DFT results

Formula  System  Theory  Remark  Result
mono-H-terminated Si(100)-(2×1) (one H bonded to each dimer atom)  etch step Cl(g) → Cl (on its neighbour Si), with none of the surface's bonds parted (the first reaction of Cl• near the Si-Si back bond of (*Si)2SiCl2; once the site has reacted with 1 HCl), 1.18 nm² cell  r²SCAN+rVV10  a structure isn't fully relaxed; its electronic state is in doubt; without the halogen atom's spin-orbit coupling  ZPE correction to the reaction energy (separated reactants → product) 0.01 eV
Si0.5Ge0.5(100)-(2×1), with one H on each dimer atom  etch step (*Si)SiF3 + HF(g) + H2O(g) → *SiH + H2O(g) + SiF4(g) (HF breaking the last Si-Si back bond, with H2O as the proton's relay; once the site has reacted with 2 HF), at the Si that starts bonded to F at 1.58, F at 1.59, F at 1.59 and Si at 2.33 Å, whose 2.33 Å bond breaks, 1.22 nm² cell  r²SCAN+rVV10  may include the relief of strain in an etched pit; one random arrangement of the alloy  ZPE contribution to the overall reaction energy (reactants and products both separated) 0.02 eV